monoclinic CuBSeS (space group Cc, no. 9) by the RPA on the rivals' mixture (on r²SCAN's orbitals) → E_RPA(compound) − E_RPA(competing phases) -11 meV/atom